V5Cr3 (R32, No. 155) was studied in LDA (VWN) (remark: doubtful: it includes the strain energy of another functional's geometry), where its energy of mixing from Cr and V in the Pm-3n structure equals -5.118 meV/atom.
Cu3Rh2Pt (P3m1, No. 156) was studied in vdW-DF-C09 (remark: doubtful: it includes the strain energy of another functional's geometry), where its formation energy equals 0.05 eV per atom.